Calculated properties

| formula | space group | case | method | surface formation energy [J/m²] |
|---|---|---|---|---|
| AgInSn(11-20) surface | No. 156 | 6.9 Å film | PET-OMAD-S (machine-learned potential) | 0.51 |